| Compound | Space group | Case | Theory | Remark | Result |
|---|---|---|---|---|---|
| an isolated pair of neutral Sr and Cs atoms | - | lowest electronic state found, relative to the separate atoms | scalar-relativistic r2SCAN | not checked against measurements | interaction energy ΔE_int at 2.4 Å 3.848 eV; interaction energy ΔE_int at 2.6 Å 2.360 eV; interaction energy ΔE_int at 2.8 Å 1.508 eV; interaction energy ΔE_int at 3 Å 0.987 eV; interaction energy ΔE_int at 3.25 Å 0.581 eV; interaction energy ΔE_int at 3.5 Å 0.341 eV |
| dissociation of adsorbed NiCl into adsorbed Ni and Cl on Si-terminated NiSi2(111) | - | - | harmonic transition-state theory on rev-vdW-DF2 | this method missed its lab check on barriers | log10 of the forward rate coefficient in s⁻¹ at 200 °C 1.2; log10 of the forward rate coefficient in s⁻¹ at 300 °C 3.2; log10 of the forward rate coefficient in s⁻¹ at 400 °C 4.6; log10 of the reverse rate constant in s⁻¹ at 300 °C, per site at unit coverages 1.4 |
| an O vacancy holding one H in amorphous In-Ga oxide (In:Ga = 1:2) | - | Fermi level at the conduction band minimum, against ½O2 and ½H2 | r2SCAN | a learned potential made the glass; not checked against measurements; some of its traps are shallow in r2SCAN, and may ionise in a larger cell | formation energy spread (1σ) over sites at charge -1 0.57 eV |
| hafnium oxide | - | knocked-on oxygen atom, monoclinic baddeleyite structure, axes a < b < c, β = 99°, bonded to 4 Hf, 192-atom cell at 0 K, kicked along [0.17 -1 0.28], 30° from pointing at a bonded neighbour, on a line that passes 1.1 Å from the Hf atom 1.9 Å ahead, one trajectory after a recoil of 35.7 eV | r2SCAN | not checked against measurements | trajectory's peak potential energy above that of the defect-free crystal 24.08 eV |
| a Si dangling bond (backed by three O) near the interface of SiO2 on Si(110) | - | 4.3 Å into the amorphous SiO2 from interface 2 | TASK | one site in one model; one charge is only metastable; the same calculation in HSE06 missed its lab check | (+1/0) charge transition level above the Si VBM -0.03 eV; (0/-1) charge transition level above the Si VBM 2.06 eV |
| the gas-phase oxidative addition Rh(hfac)(CO)2 + SiH4 → RhH(SiH3)(hfac)(CO)2 | - | hfac: hexafluoroacetylacetonate | transition-state theory with Eckart tunneling on r2SCAN-D4//ωB97X-D3(BJ) | the same calculation in ωB97M-V missed its lab check on rates; may be far slower at low pressure | base-10 logarithm of the limiting high-pressure rate constant k_∞ in cm³ molecule⁻¹ s⁻¹ at 100 °C -19.1; base-10 logarithm of the limiting high-pressure rate constant k_∞ in cm³ molecule⁻¹ s⁻¹ at 200 °C -17.8; base-10 logarithm of the limiting high-pressure rate constant k_∞ in cm³ molecule⁻¹ s⁻¹ at 300 °C -16.9; base-10 logarithm of the limiting high-pressure rate constant k_∞ in cm³ molecule⁻¹ s⁻¹ at 400 °C -16.3 |
| bixbyite indium oxide | - | substitutional S on the O site, charge +3, spin 1/2, about C1 symmetry, nucleus: In with 5 O at 2.07 to 2.25 Å and 1 S at 2.63 Å, 2.63 Å from the atom with the most spin | r2SCAN on HSE06 geometries | this charge is never the stable one; the isotropic part lacks core polarization | ¹¹⁵In isotropic hyperfine constant -83.2 MHz; axial component of the ¹¹⁵In hyperfine tensor, (A∥ − a_iso)/2 2.17 MHz |
| homoepitaxial Cu adatom at a close-packed step of Cu(100), W solute atoms sitting in every other site of the step edge | - | - | transition-state theory on r2SCAN+rVV10 with PBEsol's prefactor | this method missed its lab check on barriers; the added element's arrangement is assumed; the prefactor is assumed, and may be tenfold off | exchange rate per path for step descent at 25 °C 3e+09 s⁻¹; exchange rate per path for step descent at 100 °C 1.3e+10 s⁻¹; exchange rate per path for step descent at 250 °C 6.5e+10 s⁻¹; exchange rate per path for step descent at 400 °C 1.6e+11 s⁻¹ |
| diamond cubic silicon | - | Te–vacancy defect pair (Te(Si)–V(Si)), charge -1, spin 1/2, about Cs symmetry, nucleus: Si with 3 Si at 2.36 to 2.40 Å, with the most spin, mean of 2 alike | HSE06 | the isotropic part lacks core polarization | eigenvalue of A(²⁹Si) closest to zero -324 MHz; ²⁹Si A-tensor principal component of second-largest magnitude -328 MHz; largest-magnitude principal value of the ²⁹Si hyperfine tensor -397 MHz |
| gas-phase reaction Ag(hfac)(CNMe) → Ag(hfac) + CNMe | - | CNMe: methyl isocyanide, hfac: hexafluoroacetylacetonato | a collision-limit estimate on ωB97M-V//PBE0-D3(BJ) | not checked against measurements | log10(k∞,max/s⁻¹) at 200 °C 2.3; log10(k∞,max/s⁻¹) at 300 °C 4.9; log10(k∞,max/s⁻¹) at 400 °C 6.7 |
| alpha-silicon nitride | P31c, #159 | Fe interstitial defect | HSE06 | a lower state may be missing; less sure for a partly filled d or f shell; a charge may not be stable; the carriers may be the host's own; the host's gap may be too narrow; this method missed its lab check | (3-/4-) level relative to the valence band maximum 5.87 eV; (3-/4-) level's depth below the conduction band minimum 0.26 eV |
| SiO2 (amorphous, densified) | - | one CO2 molecule, static, min.-energy site, 1 cell, d(center–nearest atom) = 3.02 Å in pristine glass, min. contact d(O···O) = 2.68 Å | r2SCAN+rVV10 | the glass is a bond-switching model | rigid-host harmonic ω_max of the guest 2440 cm-1; 2nd highest harmonic eigenfrequency of the guest with the glass immobilised 1370 cm-1; 3rd highest harmonic eigenfrequency of the guest with the glass immobilised 620 cm-1; 4th highest harmonic frequency of the guest (host atoms fixed) 620 cm-1; 5th highest harmonic frequency of the guest (host atoms fixed) 170 cm-1; 6th highest harmonic frequency of the guest (host atoms fixed) 160 cm-1 |
| germanium–chlorine bond cleavage in Ge(OH)3-Cl by HF under aqueous conditions | - | 3 additional explicit water molecules, 1 M etchant, associative mechanism | r2SCAN-D4/SMD//B3LYP-D4 | this method missed its lab check | Gibbs free energy of association of the separated reactants into the reactant complex at 25 °C 12.4 kJ/mol; relative Gibbs energy of TS1 (Ge-F bond forming and H transfer, 25 °C, separated reactants taken as zero) 25.6 kJ/mol; free energy of intermediate 1 (adduct) at 25 °C with respect to the separated reactants -1.1 kJ/mol; free energy of the hydrogen-transfer transition state TS2 with respect to the isolated reactants at 25 °C 0.9 kJ/mol; relative free energy at 25 °C of the adduct formed as the second intermediate, with the sum of the isolated reactants set to zero 2.2 kJ/mol; ΔG_PC relative to isolated reactants (T = 25 °C) 9.6 kJ/mol |
| w-AlN:La with La at 8.33% of cation sites | - | (0001) thin film under -3% biaxial strain, one quasirandom Al44La4N48 supercell | r2SCAN+rVV10 | this method missed its lab check | ε_∞,⊥ 4.64; high-frequency dielectric constant parallel to the c axis 4.88 |
| bare Ru(0001) | - | reaction Hf(OtBu)4 → Hf(OtBu)3* + OtBu* (Hf(OtBu)4 = tetrakis(tert-butoxo)hafnium), 1.57 nm² cell | optB88-vdW//r2SCAN+rVV10 | r2SCAN+rVV10 missed its lab check on barriers; a lower path may exist; crowded by its periodic images; the saddle may be that of another motion | reaction barrier from the adsorbed state 0.45 eV; energy of the transition state with respect to the separated reactants -1.93 eV |
| amorphous InGaZnO4 (cooled at 3 K/ps) | - | O atom (neighbours Ga at 1.81 Å (which has 4 O), Ga at 1.85 Å (4 O), Zn at 1.95 Å (4 O)), defect-free, quenched sample 4, 1 eV broadening, energy scale calibrated to ZnO's measured peak | r2SCAN with a full core hole | not checked against measurements; a learned potential made the glass | absolute height of the 1st of 3 peaks in the oxygen K-edge absorption spectrum 0.72 Mb; σ_abs at O K-edge peak 2 of 3 1.21 Mb; O K-edge XAS peak height (absolute cross section, 3rd of 3 peaks) 0.51 Mb |